Relaxed structures from a DFT study of a Ga vacancy near the interface of pseudomorphic Al0.25Ga0.75N on GaN(0001)

They can include metastable forms and reference structures, such as a clean host or a free molecule. Learned potentials proposed many of the starting structures, and made any amorphous part.

A periodic cell (Al20Ga139N160, charge +1), relaxed in r2SCAN:
319
Lattice="12.7344 0 0 0 11.0283 0 0 0 25.7721" pbc="T T T"
N 3.183 1.831 0.676
N 6.368 1.84 0.721
N 9.55 1.839 0.67
N 12.732 1.84 0.721
N 1.583 4.598 0.717
N 4.782 4.598 0.717
N 7.958 4.595 0.715
N 11.142 4.595 0.715
N 3.183 7.356 0.719
N 6.368 7.354 0.669
N 9.55 7.354 0.713
N 12.732 7.354 0.669
N 1.591 10.108 0.716
N 4.774 10.108 0.716
N 7.96 10.109 0.715
N 11.139 10.109 0.715
Ga 7.967 0.92 1.349
Ga 11.133 0.92 1.349
Ga 3.183 3.672 1.343
Ga 9.55 3.669 1.349
Ga 7.954 6.438 1.347
Ga 11.145 6.438 1.347
Ga 6.369 9.185 1.348
Ga 12.73 9.185 1.348
Ga 1.589 0.918 1.353
Ga 4.776 0.918 1.353
Ga 6.372 3.675 1.362
Ga 12.727 3.675 1.362
Ga 1.583 6.444 1.35
Ga 4.782 6.444 1.35
Ga 3.183 9.193 1.362
Ga 9.55 9.19 1.357
N 1.592 0.92 3.3
N 4.773 0.92 3.3
N 7.96 0.92 3.299
N 11.139 0.92 3.299
N 3.183 3.675 3.292
N 6.366 3.677 3.305
N 9.55 3.674 3.298
N 12.733 3.677 3.305
N 1.589 6.435 3.298
N 4.776 6.435 3.298
N 7.956 6.435 3.297
N 11.143 6.435 3.297
N -0.001 9.189 3.298
N 3.182 9.191 3.306
N 6.366 9.189 3.298
N 9.55 9.191 3.304
Ga 3.183 1.839 3.943
Ga 6.367 1.838 3.941
Ga 9.55 1.839 3.944
Ga 12.732 1.838 3.941
Ga 1.592 4.596 3.939
Ga 4.773 4.596 3.939
Ga 7.96 4.597 3.94
Ga 11.14 4.597 3.94
Ga 3.183 7.352 3.941
Ga 6.367 7.353 3.943
Ga 9.55 7.352 3.939
Ga 12.732 7.353 3.943
Ga 1.589 10.109 3.942
Ga 4.776 10.109 3.942
Ga 7.958 10.11 3.94
Ga 11.142 10.11 3.94
N -0.001 1.839 5.891
N 3.183 1.839 5.892
N 6.366 1.839 5.891
N 9.55 1.839 5.893
N 1.591 4.596 5.89
N 4.774 4.596 5.89
N 7.958 4.596 5.891
N 11.141 4.596 5.891
N -0.001 7.353 5.892
N 3.183 7.352 5.891
N 6.366 7.353 5.892
N 9.55 7.352 5.89
N 1.591 10.11 5.892
N 4.775 10.11 5.892
N 7.958 10.11 5.891
N 11.142 10.11 5.891
Ga 1.591 0.92 6.53
Ga 4.775 0.92 6.53
Ga 7.958 0.919 6.53
Ga 11.142 0.919 6.53
Ga -0.001 3.677 6.53
Ga 3.183 3.677 6.53
Ga 6.366 3.677 6.53
Ga 9.55 3.677 6.53
Ga 1.591 6.433 6.53
Ga 4.774 6.433 6.53
Ga 7.959 6.434 6.53
Ga 11.141 6.434 6.53
Ga 3.183 9.191 6.53
Ga 6.367 9.191 6.53
Ga 9.55 9.191 6.53
Ga 12.733 9.191 6.53
N 1.591 0.92 8.482
N 4.774 0.92 8.482
N 7.957 0.919 8.482
N 11.142 0.919 8.482
N -0.001 3.677 8.484
N 3.182 3.677 8.482
N 6.366 3.677 8.484
N 9.55 3.677 8.482
N 1.591 6.433 8.482
N 4.774 6.433 8.482
N 7.958 6.434 8.482
N 11.141 6.434 8.482
N -0.001 9.191 8.482
N 3.182 9.191 8.484
N 6.366 9.191 8.482
N 9.55 9.191 8.484
Ga -0.001 1.837 9.119
Ga 3.183 1.839 9.117
Ga 6.366 1.837 9.119
Ga 9.55 1.839 9.116
Ga 1.592 4.596 9.119
Ga 4.773 4.596 9.119
Ga 7.959 4.596 9.119
Ga 11.14 4.596 9.119
Ga -0.001 7.353 9.116
Ga 3.183 7.351 9.119
Ga 6.366 7.353 9.116
Ga 9.55 7.352 9.118
Ga 1.589 10.111 9.119
Ga 4.776 10.111 9.119
Ga 7.957 10.11 9.118
Ga 11.142 10.11 9.118
N -0.001 1.836 11.075
N 3.183 1.839 11.07
N 6.366 1.836 11.075
N 9.55 1.839 11.068
N 1.593 4.597 11.075
N 4.772 4.597 11.075
N 7.96 4.597 11.074
N 11.139 4.597 11.074
N 3.183 7.35 11.075
N -0.001 7.353 11.069
N 6.366 7.353 11.069
N 9.55 7.35 11.074
N 1.588 10.111 11.074
N 4.777 10.111 11.074
N 7.956 10.111 11.074
N 11.144 10.111 11.074
Ga 1.592 0.92 11.71
Ga 4.773 0.92 11.71
Ga 7.96 0.92 11.709
Ga 11.139 0.92 11.709
Ga 3.183 3.675 11.71
Ga 6.366 3.677 11.698
Ga 9.55 3.675 11.709
Ga 12.733 3.677 11.698
Ga 1.589 6.435 11.71
Ga 4.776 6.435 11.71
Ga 7.957 6.435 11.709
Ga 11.143 6.435 11.709
Ga 3.183 9.191 11.697
Ga 6.367 9.189 11.709
Ga 9.55 9.191 11.699
Ga 12.733 9.189 11.709
N 6.366 3.677 13.648
N 12.733 3.677 13.648
N 3.182 9.191 13.645
N 9.55 9.19 13.648
N 1.622 0.938 13.672
N 4.743 0.937 13.672
N 7.99 0.937 13.67
N 11.11 0.937 13.67
N 3.182 3.641 13.674
N 9.55 3.64 13.67
N 1.559 6.452 13.672
N 4.806 6.452 13.672
N 7.928 6.452 13.671
N 11.172 6.452 13.671
N 6.367 9.155 13.67
N 12.732 9.155 13.67
Al 3.183 1.838 14.269
Ga 6.368 1.838 14.278
Al 9.55 1.838 14.27
Ga 12.731 1.838 14.278
Ga 1.59 4.596 14.28
Ga 4.775 4.596 14.28
Ga 7.959 4.596 14.281
Ga 11.14 4.596 14.281
Ga 3.183 7.354 14.278
Al 6.368 7.353 14.269
Ga 9.55 7.353 14.283
Al 12.732 7.353 14.269
Ga 1.59 10.108 14.279
Ga 4.775 10.108 14.279
Ga 7.959 10.11 14.282
Ga 11.141 10.109 14.282
N 3.183 1.839 16.171
N 9.55 1.838 16.167
N 6.37 1.873 16.237
N 12.73 1.873 16.237
N 1.56 4.579 16.245
N 4.805 4.579 16.246
N 7.929 4.579 16.241
N 11.171 4.579 16.241
N 3.183 7.392 16.238
N 6.369 7.354 16.166
N 9.55 7.388 16.243
N 12.731 7.354 16.166
N 1.621 10.09 16.24
N 4.744 10.09 16.24
N 7.989 10.092 16.242
N 11.11 10.092 16.242
Ga 1.589 0.92 16.828
Ga 4.776 0.919 16.828
Ga 7.966 0.922 16.84
Ga 11.133 0.922 16.84
Ga 3.182 3.672 16.827
Al 6.371 3.674 16.828
Ga 9.55 3.669 16.839
Al 12.728 3.674 16.828
Ga 1.584 6.444 16.831
Ga 4.781 6.444 16.831
Ga 7.953 6.437 16.84
Ga 11.146 6.437 16.84
Al 3.182 9.194 16.836
Ga 6.368 9.184 16.84
Al 9.55 9.19 16.838
Ga 12.731 9.184 16.84
N 6.37 3.672 18.723
N 12.729 3.672 18.723
N 3.182 9.196 18.733
N 9.55 9.188 18.733
N 1.616 0.938 18.789
N 4.749 0.938 18.789
N 7.992 0.938 18.802
N 11.108 0.937 18.802
N 3.182 3.643 18.818
N 9.55 3.636 18.801
N 1.56 6.46 18.792
N 4.805 6.46 18.792
N 7.924 6.451 18.803
N 11.175 6.451 18.803
N 6.367 9.153 18.802
N 12.733 9.153 18.802
Al 3.183 1.833 19.348
Ga 6.37 1.844 19.397
Al 9.55 1.837 19.401
Ga 12.73 1.844 19.397
Ga 1.583 4.596 19.363
Ga 4.782 4.596 19.363
Ga 7.955 4.591 19.398
Ga 11.145 4.591 19.397
Ga 3.183 7.365 19.395
Al 6.367 7.354 19.398
Ga 9.55 7.358 19.403
Al 12.732 7.354 19.398
Ga 1.593 10.108 19.398
Ga 4.772 10.108 19.398
Ga 7.965 10.105 19.401
Ga 11.134 10.105 19.401
N 3.183 1.612 21.226
N 9.55 1.837 21.294
N 1.344 4.702 21.29
N 5.022 4.702 21.29
N 6.372 7.36 21.293
N 12.727 7.361 21.293
N 6.376 1.872 21.365
N 12.724 1.872 21.365
N 7.938 4.578 21.362
N 11.162 4.578 21.362
N 3.183 7.406 21.363
N 9.55 7.389 21.365
N 1.616 10.09 21.364
N 4.749 10.09 21.364
N 7.995 10.089 21.363
N 11.104 10.089 21.363
Ga 1.553 0.913 21.996
Ga 4.813 0.913 21.996
Ga 7.976 0.914 21.974
Ga 11.124 0.913 21.974
Al 6.421 3.645 21.996
Al 12.679 3.645 21.996
Ga 9.55 3.661 21.975
Ga 7.956 6.438 21.972
Ga 11.143 6.438 21.972
Ga 1.591 6.49 21.991
Ga 4.774 6.49 21.991
Al 3.183 9.207 21.973
Ga 6.378 9.189 21.974
Al 9.55 9.186 21.972
Ga 12.722 9.189 21.974
N 1.617 0.935 23.935
N 4.748 0.934 23.935
N 7.993 0.939 23.929
N 11.106 0.939 23.928
N 9.55 3.634 23.928
N 6.374 3.67 23.872
N 12.726 3.67 23.872
N 1.555 6.466 23.932
N 4.81 6.467 23.932
N 7.923 6.452 23.927
N 11.177 6.452 23.927
N 3.183 9.193 23.865
N 6.37 9.152 23.927
N 9.55 9.19 23.864
N 12.73 9.152 23.927
N 3.183 3.643 24.157
Al 9.55 1.837 24.548
Ga 1.547 4.619 24.538
Ga 4.819 4.619 24.537
Ga 7.964 4.597 24.543
Ga 11.136 4.597 24.543
Al 6.376 7.359 24.549
Ga 9.55 7.359 24.537
Al 12.724 7.359 24.549
Ga 1.59 10.097 24.543
Ga 4.776 10.097 24.543
Ga 7.966 10.108 24.539
Ga 11.133 10.107 24.539
Al 3.183 1.784 24.558
Ga 6.373 1.838 24.552
Ga 12.727 1.838 24.552
Ga 3.183 7.365 24.55

A periodic cell (Al20Ga139N160, charge -3), relaxed in r2SCAN:
319
Lattice="12.7344 0 0 0 11.0283 0 0 0 25.7721" pbc="T T T"
N 3.182 1.786 0.701
N 6.367 1.838 0.726
N 9.549 1.836 0.681
N 12.731 1.838 0.726
N 1.554 4.613 0.73
N 4.81 4.613 0.73
N 7.963 4.593 0.724
N 11.135 4.594 0.724
N 3.182 7.353 0.72
N 6.374 7.355 0.675
N 9.549 7.355 0.72
N 12.725 7.356 0.675
N 1.586 10.097 0.723
N 4.778 10.097 0.723
N 7.962 10.11 0.725
N 11.136 10.11 0.725
Ga 3.182 3.67 1.203
Ga 1.595 0.913 1.331
Ga 4.769 0.913 1.331
Ga 7.959 0.924 1.33
Ga 11.139 0.924 1.33
Ga 0.001 3.681 1.339
Ga 6.362 3.681 1.339
Ga 9.549 3.671 1.329
Ga 1.582 6.432 1.322
Ga 4.781 6.431 1.322
Ga 7.952 6.433 1.326
Ga 11.146 6.433 1.326
Ga 3.182 9.185 1.335
Ga 6.367 9.181 1.327
Ga 9.549 9.189 1.342
Ga 12.731 9.181 1.327
N 1.585 0.915 3.305
N 4.778 0.915 3.305
N 7.961 0.918 3.301
N 11.136 0.918 3.301
N 3.182 3.673 3.254
N 6.371 3.672 3.31
N 9.549 3.673 3.301
N 12.727 3.672 3.31
N 1.587 6.441 3.3
N 4.776 6.44 3.3
N 7.956 6.433 3.298
N 11.142 6.433 3.298
N 3.182 9.192 3.305
N 6.368 9.187 3.3
N 9.549 9.188 3.307
N 12.73 9.187 3.3
Ga 3.182 1.85 3.899
Ga 6.366 1.837 3.922
Ga 9.549 1.838 3.927
Ga 12.732 1.837 3.922
Ga 1.602 4.589 3.893
Ga 4.762 4.589 3.893
Ga 7.957 4.594 3.922
Ga 11.141 4.594 3.922
Ga 9.549 7.349 3.922
Ga -0.001 7.35 3.925
Ga 3.182 7.352 3.918
Ga 6.364 7.35 3.924
Ga 1.589 10.109 3.921
Ga 4.774 10.109 3.921
Ga 7.956 10.109 3.922
Ga 11.142 10.109 3.922
N 3.182 1.839 5.876
N 6.367 1.837 5.888
N 9.549 1.838 5.891
N 12.731 1.837 5.888
N 1.591 4.595 5.873
N 4.772 4.595 5.873
N 7.959 4.596 5.888
N 11.139 4.596 5.888
N 3.182 7.352 5.886
N 6.367 7.352 5.889
N 9.549 7.352 5.887
N 12.731 7.352 5.889
N 1.589 10.107 5.888
N 4.774 10.107 5.888
N 7.958 10.109 5.888
N 11.141 10.109 5.888
Ga 1.593 0.92 6.508
Ga 4.771 0.92 6.508
Ga 7.956 0.919 6.517
Ga 11.142 0.919 6.517
Ga 0.002 3.678 6.508
Ga 3.182 3.677 6.503
Ga 6.362 3.678 6.508
Ga 9.549 3.677 6.516
Ga 1.591 6.429 6.508
Ga 4.773 6.429 6.508
Ga 7.958 6.433 6.516
Ga 11.14 6.433 6.516
Ga 3.182 9.189 6.515
Ga 6.365 9.19 6.516
Ga 9.549 9.19 6.517
Ga 12.733 9.19 6.516
N 1.59 0.92 8.47
N 4.773 0.919 8.47
N 7.957 0.919 8.475
N 11.14 0.919 8.475
N 3.182 3.677 8.467
N 6.365 3.677 8.472
N 9.549 3.676 8.475
N 12.733 3.677 8.472
N 1.59 6.433 8.469
N 4.774 6.433 8.469
N 7.958 6.434 8.475
N 11.14 6.434 8.475
N 3.182 9.191 8.476
N 6.366 9.191 8.474
N 9.549 9.19 8.477
N 12.732 9.191 8.474
Ga -0.001 1.838 9.108
Ga 3.182 1.84 9.104
Ga 6.364 1.838 9.108
Ga 9.549 1.839 9.11
Ga 1.592 4.596 9.107
Ga 4.772 4.596 9.107
Ga 7.958 4.596 9.11
Ga 11.141 4.596 9.11
Ga -0.001 7.352 9.108
Ga 3.182 7.35 9.107
Ga 6.364 7.352 9.108
Ga 9.549 7.351 9.113
Ga 1.589 10.111 9.109
Ga 4.775 10.111 9.109
Ga 7.956 10.11 9.113
Ga 11.142 10.11 9.113
N 3.182 1.839 11.054
N 6.366 1.837 11.062
N 9.549 1.839 11.06
N 12.732 1.837 11.062
N 1.593 4.598 11.06
N 4.771 4.598 11.06
N 7.96 4.598 11.064
N 11.138 4.598 11.064
N 3.182 7.35 11.061
N 6.366 7.353 11.058
N 9.549 7.351 11.066
N 12.733 7.353 11.058
N 1.587 10.112 11.062
N 4.777 10.112 11.062
N 7.956 10.111 11.066
N 11.143 10.111 11.066
Ga 1.592 0.921 11.709
Ga 4.772 0.921 11.709
Ga 7.959 0.921 11.712
Ga 11.139 0.921 11.712
Ga -0.001 3.678 11.698
Ga 3.182 3.676 11.708
Ga 6.365 3.678 11.698
Ga 9.549 3.676 11.712
Ga 1.589 6.435 11.71
Ga 4.775 6.435 11.71
Ga 7.955 6.435 11.713
Ga 11.143 6.435 11.713
Ga 3.182 9.191 11.697
Ga 6.365 9.189 11.712
Ga 9.549 9.191 11.704
Ga 12.733 9.189 11.712
N 6.366 3.679 13.635
N 12.732 3.679 13.635
N 3.182 9.193 13.634
N 9.549 9.191 13.644
N 1.621 0.939 13.658
N 4.742 0.939 13.658
N 7.99 0.938 13.662
N 11.108 0.937 13.662
N 3.182 3.643 13.655
N 9.549 3.641 13.663
N 1.558 6.454 13.659
N 4.805 6.454 13.659
N 7.927 6.453 13.663
N 11.171 6.453 13.663
N 6.366 9.156 13.662
N 12.732 9.156 13.662
Al 3.182 1.842 14.278
Ga 6.365 1.841 14.292
Al 9.549 1.84 14.282
Ga 12.733 1.841 14.292
Ga 1.591 4.597 14.296
Ga 4.773 4.597 14.296
Ga 7.956 4.596 14.297
Ga 11.142 4.596 14.297
Al -0.001 7.354 14.283
Ga 3.182 7.356 14.296
Al 6.365 7.354 14.283
Ga 9.549 7.353 14.301
Ga 1.592 10.111 14.295
Ga 4.772 10.111 14.295
Ga 7.957 10.11 14.299
Ga 11.141 10.11 14.299
N 3.182 1.842 16.154
N 9.549 1.84 16.165
N 6.369 1.876 16.228
N 12.73 1.877 16.228
N 1.559 4.58 16.23
N 4.805 4.581 16.23
N 7.927 4.58 16.237
N 11.171 4.58 16.237
N 3.182 7.395 16.231
N 6.368 7.355 16.163
N 9.549 7.389 16.245
N 12.731 7.355 16.163
N 1.621 10.092 16.234
N 4.742 10.092 16.234
N 7.989 10.093 16.242
N 11.11 10.093 16.242
Ga 1.598 0.929 16.861
Ga 4.766 0.929 16.861
Ga 7.961 0.928 16.866
Ga 11.137 0.928 16.866
Al 0.003 3.678 16.858
Ga 3.182 3.672 16.881
Al 6.361 3.678 16.858
Ga 9.549 3.672 16.87
Ga 1.587 6.438 16.87
Ga 4.777 6.438 16.87
Ga 7.946 6.437 16.871
Ga 11.152 6.437 16.871
Ga 0.003 9.183 16.87
Al 3.182 9.195 16.863
Ga 6.361 9.183 16.87
Al 9.549 9.191 16.861
N 6.369 3.67 18.721
N 12.728 3.67 18.721
N 3.182 9.207 18.74
N 9.549 9.187 18.742
N 1.611 0.943 18.784
N 4.753 0.943 18.784
N 7.994 0.937 18.808
N 11.105 0.937 18.808
N 3.182 3.64 18.798
N 9.549 3.638 18.809
N 7.921 6.45 18.812
N 1.562 6.466 18.792
N 4.801 6.466 18.792
N 11.177 6.45 18.813
N -0.001 9.156 18.809
N 6.365 9.155 18.809
Al 9.549 1.84 19.425
Ga 0.008 1.855 19.429
Ga 6.356 1.855 19.429
Ga 7.934 4.581 19.441
Ga 11.164 4.581 19.441
Al 0.011 7.349 19.436
Al 6.353 7.348 19.436
Ga 3.182 7.364 19.43
Ga 9.549 7.352 19.433
Ga 1.601 10.128 19.447
Ga 4.762 10.127 19.447
Ga 7.96 10.106 19.429
Ga 11.139 10.106 19.429
Al 3.182 1.847 19.464
Ga 1.601 4.585 19.497
Ga 4.762 4.585 19.497
N 3.182 1.649 21.241
N 9.549 1.832 21.309
N 1.385 4.676 21.329
N 4.979 4.676 21.329
N 6.389 7.384 21.311
N 12.709 7.385 21.311
N 6.377 1.875 21.376
N 12.722 1.875 21.376
N 7.958 4.564 21.386
N 11.14 4.564 21.386
N 3.182 7.408 21.374
N 9.549 7.389 21.382
N 1.598 10.074 21.389
N 4.766 10.074 21.39
N 8.001 10.099 21.38
N 11.097 10.099 21.38
Ga 7.956 0.931 21.978
Ga 11.142 0.931 21.978
Ga 1.637 0.965 21.972
Ga 4.727 0.965 21.972
Al 0.024 3.695 21.969
Al 6.34 3.695 21.969
Ga 9.549 3.664 21.986
Ga 1.592 6.401 21.961
Ga 4.771 6.401 21.961
Ga 7.936 6.424 21.968
Ga 11.162 6.425 21.968
Al 3.182 9.2 21.973
Ga 6.37 9.185 21.981
Al 9.549 9.189 21.979
Ga 12.728 9.185 21.981
N 1.617 0.933 23.949
N 4.747 0.932 23.949
N 7.994 0.939 23.945
N 11.104 0.939 23.945
N 6.379 3.674 23.878
N 12.719 3.674 23.878
N 1.551 6.469 23.938
N 4.813 6.469 23.938
N 7.924 6.451 23.94
N 11.174 6.451 23.94
N 3.182 9.195 23.878
N 6.375 9.152 23.948
N 9.549 9.19 23.878
N 12.723 9.152 23.948
N 9.549 3.631 23.952
N 3.182 3.63 24.205
Ga 0.01 1.85 24.523
Ga 6.354 1.85 24.523
Al 9.549 1.838 24.543
Al 3.182 1.861 24.525
Ga 1.62 4.58 24.469
Ga 4.744 4.58 24.469
Ga 7.947 4.587 24.527
Ga 11.152 4.587 24.527
Al 0.003 7.349 24.533
Ga 3.182 7.348 24.514
Al 6.36 7.349 24.533
Ga 9.549 7.35 24.523
Ga 1.593 10.114 24.521
Ga 4.771 10.113 24.521
Ga 7.96 10.11 24.53
Ga 11.139 10.11 24.53

A periodic cell (Al20Ga139N160, charge -2, net moment 1 μB), relaxed in r2SCAN:
319
Lattice="12.7344 0 0 0 11.0283 0 0 0 25.7721" pbc="T T T"
N 3.182 1.792 0.706
N 6.367 1.837 0.728
N 9.55 1.836 0.68
N 12.732 1.837 0.728
N 1.565 4.605 0.725
N 4.8 4.605 0.724
N 7.961 4.593 0.723
N 11.138 4.593 0.723
N 3.182 7.353 0.718
N 6.371 7.354 0.672
N 9.55 7.354 0.718
N 12.728 7.353 0.672
N 1.588 10.098 0.725
N 4.777 10.098 0.725
N 7.962 10.108 0.723
N 11.138 10.108 0.723
Ga 3.182 3.668 1.25
Ga 1.594 0.912 1.343
Ga 4.77 0.912 1.343
Ga 7.961 0.922 1.337
Ga 11.138 0.922 1.337
Ga 0.003 3.681 1.343
Ga 6.361 3.681 1.343
Ga 9.55 3.671 1.334
Ga 1.584 6.428 1.325
Ga 4.78 6.428 1.325
Ga 7.952 6.433 1.33
Ga 11.147 6.433 1.33
Ga 3.182 9.183 1.344
Ga 6.368 9.179 1.333
Ga 9.55 9.188 1.346
Ga 12.731 9.178 1.333
N 1.587 0.915 3.308
N 4.778 0.915 3.308
N 7.961 0.918 3.302
N 11.137 0.918 3.302
N 3.182 3.671 3.268
N 6.37 3.673 3.309
N 9.549 3.672 3.301
N 12.729 3.673 3.31
N 1.588 6.438 3.299
N 4.777 6.438 3.298
N 7.957 6.433 3.298
N 11.142 6.433 3.298
N 3.182 9.19 3.307
N 6.368 9.186 3.3
N 9.549 9.188 3.306
N 12.731 9.186 3.3
Ga 3.182 1.845 3.913
Ga 6.367 1.837 3.928
Ga 9.55 1.837 3.931
Ga 12.732 1.837 3.928
Ga 1.599 4.59 3.906
Ga 4.766 4.59 3.906
Ga 7.957 4.594 3.925
Ga 11.142 4.594 3.926
Ga 0 7.349 3.928
Ga 3.182 7.349 3.923
Ga 6.365 7.349 3.928
Ga 9.55 7.349 3.925
Ga 1.589 10.107 3.928
Ga 4.775 10.107 3.928
Ga 7.957 10.108 3.927
Ga 11.142 10.108 3.927
N 3.182 1.838 5.883
N 6.367 1.837 5.891
N 9.55 1.838 5.892
N 12.732 1.837 5.891
N 1.592 4.594 5.879
N 4.773 4.594 5.879
N 7.959 4.596 5.889
N 11.14 4.596 5.889
N 3.182 7.352 5.887
N 6.367 7.352 5.89
N 9.55 7.352 5.888
N 12.732 7.352 5.89
N 1.59 10.107 5.89
N 4.775 10.107 5.89
N 7.958 10.109 5.889
N 11.141 10.109 5.889
Ga 1.592 0.919 6.515
Ga 4.773 0.919 6.515
Ga 7.957 0.919 6.521
Ga 11.142 0.919 6.521
Ga 0.001 3.677 6.514
Ga 3.182 3.676 6.511
Ga 6.364 3.677 6.514
Ga 9.549 3.677 6.52
Ga 1.591 6.43 6.513
Ga 4.773 6.43 6.513
Ga 7.958 6.433 6.519
Ga 11.141 6.433 6.519
Ga 3.182 9.188 6.519
Ga 6.366 9.19 6.52
Ga 9.549 9.19 6.52
Ga 12.733 9.19 6.52
N 1.59 0.92 8.474
N 4.774 0.92 8.474
N 7.958 0.919 8.478
N 11.141 0.919 8.478
N 3.182 3.677 8.471
N 6.366 3.677 8.476
N 9.549 3.677 8.477
N 12.733 3.677 8.476
N 1.59 6.434 8.473
N 4.774 6.434 8.473
N 7.958 6.434 8.477
N 11.14 6.434 8.477
N 3.182 9.191 8.479
N 6.366 9.191 8.477
N 9.549 9.191 8.48
N 12.732 9.191 8.477
Ga -0.001 1.838 9.111
Ga 3.182 1.84 9.107
Ga 6.365 1.838 9.111
Ga 9.55 1.839 9.112
Ga 1.592 4.596 9.11
Ga 4.772 4.596 9.11
Ga 7.958 4.596 9.112
Ga 11.141 4.596 9.112
Ga -0.001 7.352 9.11
Ga 3.182 7.351 9.11
Ga 6.365 7.352 9.11
Ga 9.55 7.352 9.114
Ga 1.589 10.111 9.112
Ga 4.775 10.111 9.112
Ga 7.957 10.11 9.115
Ga 11.142 10.11 9.115
N 3.182 1.84 11.059
N 6.366 1.837 11.066
N 9.55 1.84 11.063
N 12.733 1.837 11.066
N 1.593 4.599 11.064
N 4.772 4.599 11.064
N 7.96 4.599 11.067
N 11.139 4.599 11.067
N 3.182 7.351 11.065
N 6.366 7.354 11.061
N 9.55 7.352 11.069
N 12.733 7.354 11.062
N 1.588 10.113 11.066
N 4.777 10.113 11.066
N 7.956 10.112 11.069
N 11.143 10.112 11.069
Ga 1.592 0.922 11.71
Ga 4.772 0.922 11.71
Ga 7.959 0.922 11.711
Ga 11.139 0.922 11.711
Ga -0.001 3.679 11.698
Ga 3.182 3.677 11.708
Ga 6.366 3.679 11.698
Ga 9.549 3.676 11.711
Ga 1.589 6.436 11.71
Ga 4.776 6.436 11.71
Ga 7.956 6.436 11.712
Ga 11.143 6.436 11.712
Ga 3.182 9.192 11.698
Ga 6.366 9.19 11.711
Ga 9.549 9.192 11.703
Ga 12.733 9.19 11.711
N 6.366 3.68 13.639
N 12.732 3.68 13.639
N 3.182 9.195 13.638
N 9.549 9.192 13.645
N 1.622 0.94 13.663
N 4.743 0.94 13.663
N 7.99 0.939 13.665
N 11.109 0.939 13.665
N 3.182 3.644 13.66
N 9.549 3.643 13.665
N 1.559 6.455 13.662
N 4.806 6.456 13.662
N 7.927 6.455 13.665
N 11.172 6.455 13.665
N 6.366 9.158 13.665
N 12.732 9.158 13.665
Al 3.182 1.843 14.277
Ga 6.366 1.842 14.289
Al 9.55 1.841 14.28
Ga 12.732 1.842 14.289
Ga 1.59 4.599 14.291
Ga 4.774 4.599 14.291
Ga 7.957 4.598 14.293
Ga 11.141 4.598 14.293
Ga 3.182 7.357 14.291
Al 6.366 7.355 14.279
Ga 9.55 7.354 14.297
Al 12.733 7.355 14.279
Ga 1.591 10.112 14.291
Ga 4.773 10.112 14.291
Ga 7.958 10.112 14.296
Ga 11.141 10.112 14.296
N 3.182 1.844 16.161
N 9.55 1.842 16.166
N 6.368 1.877 16.232
N 12.731 1.877 16.232
N 1.559 4.583 16.231
N 4.806 4.583 16.231
N 7.928 4.582 16.237
N 11.171 4.582 16.237
N 3.182 7.397 16.232
N 6.369 7.357 16.163
N 9.55 7.391 16.245
N 12.731 7.357 16.163
N 1.621 10.095 16.238
N 4.743 10.095 16.238
N 7.989 10.095 16.244
N 11.11 10.095 16.244
Ga 1.595 0.929 16.851
Ga 4.769 0.928 16.851
Ga 7.963 0.928 16.86
Ga 11.135 0.928 16.86
Al 0 3.681 16.851
Ga 3.182 3.682 16.865
Al 6.364 3.681 16.851
Ga 9.549 3.674 16.864
Ga 1.586 6.441 16.861
Ga 4.778 6.442 16.861
Ga 7.948 6.439 16.865
Ga 11.151 6.439 16.865
Ga 0 9.184 16.862
Al 3.182 9.194 16.855
Ga 6.364 9.184 16.862
Al 9.549 9.192 16.856
N 6.371 3.672 18.719
N 12.727 3.672 18.719
N 3.182 9.206 18.739
N 9.549 9.191 18.741
N 1.619 0.946 18.793
N 4.745 0.946 18.793
N 7.992 0.94 18.808
N 11.106 0.939 18.807
N 9.549 3.641 18.806
N 3.182 3.652 18.797
N 1.562 6.468 18.789
N 4.803 6.469 18.789
N 7.921 6.454 18.811
N 11.177 6.454 18.811
N -0.001 9.159 18.808
N 6.365 9.159 18.808
Al 9.549 1.844 19.42
Ga 0.001 1.86 19.421
Al 3.182 1.868 19.385
Ga 6.363 1.86 19.421
Ga 7.939 4.587 19.434
Ga 11.16 4.587 19.433
Al 0.01 7.351 19.429
Ga 3.183 7.361 19.424
Al 6.355 7.351 19.43
Ga 9.549 7.355 19.427
Ga 1.598 10.12 19.427
Ga 4.766 10.12 19.427
Ga 7.962 10.109 19.425
Ga 11.136 10.108 19.425
Ga 1.589 4.596 19.477
Ga 4.776 4.597 19.479
N 3.181 1.623 21.236
N 9.55 1.839 21.305
N 1.398 4.655 21.32
N 4.966 4.656 21.321
N 6.376 7.386 21.308
N 12.725 7.383 21.308
N 6.38 1.88 21.373
N 12.719 1.879 21.373
N 7.957 4.571 21.381
N 11.144 4.571 21.381
N 3.183 7.407 21.371
N 9.55 7.393 21.378
N 1.616 10.1 21.38
N 4.749 10.102 21.381
N 7.997 10.101 21.378
N 11.102 10.1 21.378
Ga 1.571 0.947 22.008
Ga 4.793 0.949 22.008
Ga 7.966 0.932 21.981
Ga 11.132 0.931 21.981
Al 0.015 3.7 21.972
Al 6.349 3.701 21.972
Ga 9.55 3.672 21.987
Ga 1.6 6.391 21.963
Ga 4.767 6.391 21.963
Ga 7.938 6.432 21.969
Ga 11.161 6.432 21.969
Al 3.182 9.194 21.98
Ga 6.369 9.187 21.981
Al 9.549 9.191 21.979
Ga 12.73 9.185 21.981
N 7.994 0.939 23.943
N 11.105 0.939 23.942
N 9.55 3.633 23.949
N 6.379 3.673 23.876
N 12.72 3.673 23.876
N 1.554 6.46 23.934
N 4.811 6.46 23.934
N 7.924 6.453 23.936
N 11.175 6.453 23.936
N 3.182 9.193 23.877
N 6.37 9.152 23.942
N 9.549 9.191 23.875
N 12.729 9.152 23.942
N 1.617 0.932 23.953
N 4.747 0.933 23.953
N 3.182 3.612 24.136
Al 9.55 1.84 24.547
Ga 0.002 1.854 24.538
Al 3.182 1.859 24.549
Ga 6.363 1.854 24.538
Ga 1.626 4.569 24.475
Ga 4.739 4.569 24.474
Ga 7.948 4.59 24.53
Ga 11.152 4.59 24.53
Al 0.006 7.345 24.534
Ga 3.183 7.343 24.519
Al 6.359 7.345 24.534
Ga 9.55 7.351 24.526
Ga 1.594 10.105 24.536
Ga 4.771 10.106 24.536
Ga 7.96 10.109 24.534
Ga 11.139 10.108 24.534
